First-principles data

Ga4AsBi3 (space group No. 38) by PBE → wavenumber of the lowest-lying optical phonon at the Brillouin zone centre (negative if imaginary) 26.27 cm-1
PbZnO2 (space group No. 129), under biaxial strain of +3% in the (001) plane, other dimensions fixed by PBEsol → wavenumber of the lowest-lying optical phonon at the Brillouin zone centre (negative if imaginary) 18.18 cm-1
Be2RuPt (space group No. 123) by PET-OMAD-S (machine-learned potential) → wavenumber of the lowest-lying optical phonon at the Brillouin zone centre (negative if imaginary) 110.8 cm-1
ScNO4 (space group I41/amd) by LDA → wavenumber of the lowest-lying optical phonon at the Brillouin zone centre (negative if imaginary) 33.68 cm-1
Pd3Cu3Sn2 (space group R-3m) by SevenNet-l3i5 (machine-learned potential) → wavenumber of the lowest-lying optical phonon at the Brillouin zone centre (negative if imaginary) 33.23 cm-1
Sb2SeTe2, sheet, +1.2% biaxial strain in its plane by PBE → wavenumber of the lowest-lying optical phonon at the Brillouin zone centre (negative if imaginary) 41.35 cm-1
aluminium nitride, -2.25% axial strain in the [11-20] direction by PBE → wavenumber of the lowest-lying optical phonon at the Brillouin zone centre (negative if imaginary) 230.3 cm-1, average high-frequency dielectric constant 4.528 [observed: unstrained AlN (P63mc): electronic permittivity 4.6]
L12 NbRu3, biaxial ε_∥ = -2.4%, (001) plane by PBE+D3(BJ) → wavenumber of the lowest-lying optical phonon at the Brillouin zone centre (negative if imaginary) 147.1 cm-1
NaNbS3 (space group No. 161) by PBE → wavenumber of the lowest-lying optical phonon at the Brillouin zone centre (negative if imaginary) 49.18 cm-1
Rb5AgSe3 (space group No. 189) by PET-MAD-S 1.6 (machine-learned potential) → wavenumber of the lowest-lying optical phonon at the Brillouin zone centre (negative if imaginary) 14.84 cm-1
Ge3C (space group No. 115) by vdW-DF → wavenumber of the lowest-lying optical phonon at the Brillouin zone centre (negative if imaginary) 118.0 cm-1
Pb2SnTiO6 (space group No. 44) by MACE-MPA-0 (machine-learned potential) → wavenumber of the lowest-lying optical phonon at the Brillouin zone centre (negative if imaginary) -42.04 cm-1
Na3LiS4 (space group No. 164) by SevenNet-l3i5+D3(BJ) (machine-learned potential) → wavenumber of the lowest-lying optical phonon at the Brillouin zone centre (negative if imaginary) 57.42 cm-1
L12 PdFe3 (space group Pm-3m) by PBE → wavenumber of the lowest-lying optical phonon at the Brillouin zone centre (negative if imaginary) 160.7 cm-1
CdI2-type stannic selenide, -2.25% axial strain in the [0001] direction by PBE+D3(BJ) → wavenumber of the lowest-lying optical phonon at the Brillouin zone centre (negative if imaginary) 128.3 cm-1
t-hafnium(IV) oxide, biaxial ε_∥ = +2%, (110) plane by CHGNet 0.3.0+D3(BJ) (machine-learned potential) → wavenumber of the lowest-lying optical phonon at the Brillouin zone centre (negative if imaginary) -93.58 cm-1